{"formula": "Cu-for-Al substitution at the Σ9 (221)[1-10] STGB of CsCl-type NiAl", "case": "solute coverage of one atom per 0.74 nm²", "xc": "GGA-PBEsol", "remark": "not checked against measurements", "E_seg,min (from a substitutional site in bulk NiAl, negative if bound) [eV]": -0.10}